* BaLaP2O8 (#164), using the BaScP2O8 cell parameters: r²SCAN theoretical bandgap energy 0.00 eV